- TiTaMoRu (space group P4mm): r2SCAN highest NQR transition frequency for Ru 18.7 MHz
- LaRhPt (space group No. 74): r2SCAN interband contribution to ε2 at 3 eV 18, interband contribution to ε2 at 5 eV 8.6